When CaSn in Cmcm is calculated with r²SCAN, the single-crystal elastic constant C11 is 78.3 GPa, the single-crystal elastic constant C12 is 19.5 GPa, the single-crystal elastic constant C13 is 22.3 GPa, the single-crystal elastic constant C22 is 81.8 GPa, the single-crystal elastic constant C23 is 24.2 GPa and the single-crystal elastic constant C33 is 84.7 GPa.
We ran r²SCAN on SrAlP in Pnma and found that its volume per atom is 24.6 A^3/atom.
We ran r2SCAN+rVV10 shifted to the HSE06 gap on K2PbPuBr8 in P2/m and found that its calculated absorption onset energy minus bandgap is 0.24 eV, its direct absorption onset at α = 10 μm⁻¹ is 4.35 eV, its α_dir(589 nm) is 3.2 per μm and its ideal PCE at 0.5 μm absorber thickness (direct transitions only) is 24.4 %.
When Sc2CoNi3 in R-3m is calculated with r²SCAN, the ħω_p is 3.31 eV, the root-mean-square Fermi velocity is 3.13 ×10⁵ m/s, the product of electrical resistivity ρ and carrier mean free path λ is 15.4 ×10⁻¹⁶ Ω m², the minimum plasma energy ħω_p is 3.26 eV, the largest intraband plasma frequency is 3.40 eV and the product of bulk resistivity and mean free path (ρ0λ) along the optimal axis is 14.5 ×10⁻¹⁶ Ω m².